Simulation summary

r2SCAN predicts that AgCr2Se4 [Fd-3m] has a phonon cut-off frequency ν_max of 264 cm-1, a phonon band center of 158 cm-1, a T_D derived from the average phonon frequency of 302 K, a largest gap in the phonon spectrum of 0 cm-1, a ZPE of 29.3 meV/atom and a specific isochoric heat capacity c_v at T = 298 K of 0.313 J/(g K).